We ran HSE06 + one-dimensional multiphonon theory on Zn_{Ga} in ZnGaInO4 (P2/m) (ordered cations, spin moment of 1 μB in the 0 charge state and 0 μB in the -1 charge state) (remark: other routes probably dominate; such values missed their lab check badly, and real capture can be far faster) and found that its direct multiphonon capture cross-section at 300 K (electron capture at charge 0) is 1.7e-20 cm², its direct multiphonon capture cross-section at 150 K (electron capture at charge 0) is 1.2e-21 cm², its direct multiphonon capture cross-section at 450 K (electron capture at charge 0) is 1.2e-19 cm², its direct multiphonon capture coefficient at 300 K (electron capture at charge 0) is 4e-13 cm³/s, its activation energy of the capture cross-section near 300 K (electron capture at charge 0) is 0.12 eV and its direct multiphonon capture cross-section at 300 K (hole capture at charge -1) is 2.5e-15 cm². We ran DD-r2SCAN + one-dimensional multiphonon theory with HSE06 coupling on Ga_{Hf} in ZrHfO4 (Pc) (spin state with total moment 2 μB for defect charge +1 and 1 μB for defect charge 0, metastable form of the defect at charge 0) (remark: the same atoms are lower as another defect; the host also self-traps holes; from an extrapolated curve; such values missed their lab check badly, and real capture can be far faster) and found that its direct multiphonon capture cross-section at 300 K (hole capture at charge 0) is 5e-15 cm². We ran r2SCAN + one-dimensional multiphonon theory with HSE06 coupling on Ag on Ga's site in beta-Ga2O3 (C2/m) (on the Ga site with 6 O neighbours at a mean 2.00 Å, net spin 1 μB at charge -1 and 0 μB at charge -2) (remark: depends on where the coupling is taken; such values missed their lab check badly, and real capture can be far faster) and found that its direct multiphonon capture cross-section at 300 K (electron capture at charge -1) is 2.3e-19 cm². We ran DD-r2SCAN + one-dimensional multiphonon theory with HSE06 coupling on Au_{Hf} in baddeleyite-type HfO2 (total spin moment of 1 μB in the +2 charge state and 0 μB in the +1 charge state) (remark: the host also self-traps holes; from an extrapolated curve; such values missed their lab check badly, and real capture can be far faster) and found that its direct multiphonon capture cross-section at 300 K (hole capture at charge +1) is 1.8e-18 cm². We ran HISS + one-dimensional multiphonon theory with HSE06 coupling on F on O's site in α-quartz SiO2 (P3221) (net spin 1 μB at charge 0 and 0 μB at charge -1, in a metastable form at charge 0) (remark: one charge is never the lowest (negative U); it has rearranged away from the named sites; one vibration describes it poorly; near or past the s-wave limit, so it only shows fast capture; such values missed their lab check badly, and real capture can be far faster) and found that its direct multiphonon capture cross-section at 300 K (electron capture at charge 0) is 3e-13 cm². When interstitial Ru in α-Al2O3 (R-3c) (net spin 0 μB at charge +2 and 1 μB at charge +1) is calculated with HISS + one-dimensional multiphonon theory with HSE06 coupling (remark: from an extrapolated curve; depends on where the coupling is taken; such values missed their lab check badly, and real capture can be far faster), the direct multiphonon capture cross-section at 300 K (electron capture at charge +2) is 4.4e-16 cm². We ran HISS + one-dimensional multiphonon theory with HSE06 coupling on Sc on Ga's site next to interstitial H in wurtzite GaN (P63mc) (net spin 1 μB at charge 0 and 0 μB at charge -1) (remark: one charge is never the lowest (negative U); the pair isn't bound at some charges; such values missed their lab check badly, and real capture can be far faster) and found that its direct multiphonon capture cross-section at 300 K (electron capture at charge 0) is 7e-16 cm². We ran DD-r2SCAN + one-dimensional multiphonon theory with HSE06 coupling on interstitial C in 4H-SiC (P63mc) (net spin 2 μB at charge 0 and 1 μB at charge -1, in a metastable form at charge 0) (remark: such values missed their lab check badly, and real capture can be far faster) and found that its direct multiphonon capture cross-section at 300 K (electron capture at charge 0) is 1.5e-14 cm². We ran r2SCAN + one-dimensional multiphonon theory with HSE06 coupling on Ti_{i} in diamond-cubic Ge (total spin moment of 2 μB in the +2 charge state and 3 μB in the +1 charge state) (remark: one charge would lose its carrier to a band; from an extrapolated curve; other routes probably dominate; such values missed their lab check badly, and real capture can be far faster) and found that its direct multiphonon capture cross-section at 300 K (electron capture at charge +2) is 1.3e-24 cm². We ran HISS + one-dimensional multiphonon theory with HSE06 coupling on Cu_{In} in bixbyite In2O3 (Ia-3) (on In bonded to 6 O at 2.18 Å on average, magnetization 3 μB per cell at charge +1 and 2 μB per cell at charge 0) (remark: the spin is unsure; the carrier changes its orbital on the way; the host also self-traps holes; from an extrapolated curve; such values missed their lab check badly, and real capture can be far faster) and found that its direct multiphonon capture cross-section at 300 K (hole capture at charge 0) is 2e-15 cm². When V_{Si} in diamond cubic Si (Fd-3m) (total spin moment of 1 μB in the -1 charge state and 0 μB in the -2 charge state) is calculated with r2SCAN + one-dimensional multiphonon theory with HSE06 coupling (remark: the spin is unsure; a lower electronic state was found; one vibration describes it poorly; such values missed their lab check badly, and real capture can be far faster), the direct multiphonon capture cross-section at 300 K (electron capture at charge -1) is 9.1e-19 cm². We ran r2SCAN + one-dimensional multiphonon theory with HSE06 coupling on V_{Ga} in zinc-blende GaAs (F-43m) (total spin moment of 3 μB in the 0 charge state and 2 μB in the -1 charge state) (remark: the spin is unsure; the carrier changes its orbital on the way; from an extrapolated curve; other routes probably dominate; such values missed their lab check badly, and real capture can be far faster) and found that its direct multiphonon capture cross-section at 300 K (electron capture at charge 0) is 1.1e-22 cm². We ran HISS + one-dimensional multiphonon theory with HSE06 coupling on interstitial Ge in zinc-blende SiGe (F-43m) (an ordered alloy, net spin 0 μB at charge +2 and 1 μB at charge +1) (remark: one charge is never the lowest (negative U); from an extrapolated curve; other routes probably dominate; depends on where the coupling is taken; such values missed their lab check badly, and real capture can be far faster) and found that its direct multiphonon capture cross-section at 300 K (electron capture at charge +2) is 2.6e-17 cm². We ran r2SCAN + one-dimensional multiphonon theory with HSE06 coupling on a V_{N}-Ge_{Si} pair in beta-Si3N4 (P63/m) (N site, CN = 3 (Si), d_avg = 1.73 Å, M = 0 μB (q = +1), 1 μB (q = 0), metastable at q = +1) (remark: such values missed their lab check badly, and real capture can be far faster) and found that its direct multiphonon capture cross-section at 300 K (hole capture at charge 0) is 1.2e-17 cm².